{"formula": "Ba2CaTaO6", "sg": "C2/m", "xc": "DFT-PBEsol", "formation energy [eV per atom]": -2.91}
{"formula": "NbTa2VC3", "sg": "R3m", "xc": "OFR2", "remark": "doubtful: it includes the strain energy of another functional's geometry", "formation energy [eV per atom]": -0.61}
{"formula": "Cd2Hg3S2Se3", "sg": "Cm", "xc": "DFT (LDA)", "remark": "doubtful: it includes the strain energy of another functional's geometry", "formation energy [eV per atom]": -0.39}
{"formula": "CdZn3S3Se", "sg": "Pmm2", "xc": "DFT (LDA)", "remark": "doubtful: it includes the strain energy of another functional's geometry", "formation energy [eV per atom]": -0.76}
{"formula": "strontium magnesium fluoride (SrMgF4)", "sg": "Cmcm", "xc": "DFT-r2SCAN", "formation energy [eV per atom]": -4.02}
{"formula": "Cu7Pt3", "sg": "Amm2", "xc": "MACE-MPA-0 (machine-learned potential)", "formation energy [eV per atom]": -0.11}
{"formula": "Be3CdS4", "sg": "P-43m", "xc": "MS-PBEl", "formation energy [eV per atom]": -0.87}
{"formula": "BeCaHN", "sg": "P3m1", "xc": "DFT-HSE06", "formation energy [eV per atom]": -0.64}